Computed values

- a-SiO2 (4.1 OH/nm²), reaction O-H* + InCp → O-In* + CpH (InCp = (cyclopentadienyl)indium) at a full inhibitor layer of (dimethylamino)trimethylsilane (bound by SiMe3(NMe2) + H* → SiC3H9* + C2H7N; 2.8 per nm²), less one molecule per cell,, cell footprint 1.45 nm², gas pressure set to 10 Pa: transition-state theory on rev-vdW-DF2//r2SCAN+rVV10 (remark: not checked against measurements; one patch of a glass that a learned potential made; the slab has a lower form; with estimated vibrations) Arrhenius Ea of the reaction from the adsorbed state at 250 °C 0.73 eV, log10 of the surface reaction rate constant relative to the adsorbed state, k in s⁻¹, T = 250 °C 5.8, log10 of the reverse rate constant in s⁻¹ at 250 °C 7.7, activation energy from the local Arrhenius slope for gaseous product desorption at 250 °C 0.38 eV, 250 °C desorption rate constant of the gaseous product, as log10(k/s⁻¹) 12.1, base-10 logarithm of the reactive sticking coefficient, 250 °C -6.2
- amorphous Si3N4 with 4.3 NH2 and 4.3 NH per nm², reaction N-H* + Ru(EtCp)2 → N-Ru(EtCp)* + EtCpH (Ru(EtCp)2 = bis(ethylcyclopentadienyl)ruthenium) at a full inhibitor layer of HCOOH (bound by HCOOH + NH2* → CHO2* + NH3; 4.3 per nm²), 1.16 nm² cell, gas at 10 Pa: transition-state theory on r2SCAN+rVV10 (remark: not checked against measurements; its edge-sharing tetrahedra may be unusually reactive; one patch of a glass that a learned potential made; the slab has a lower form; with estimated vibrations) Arrhenius Ea of the reaction from the adsorbed state at 250 °C 2.84 eV, log10 A (s⁻¹), reaction from the adsorbed state, 250 °C 12.9, log10 of the surface reaction rate constant relative to the adsorbed state, k in s⁻¹, T = 250 °C -14.4, log10 of the reverse rate constant in s⁻¹ at 250 °C 4.5, activation energy from the local Arrhenius slope for gaseous product desorption at 250 °C 1.32 eV, log10 of the frequency factor for desorption of the gaseous product in s⁻¹ at 250 °C 18.4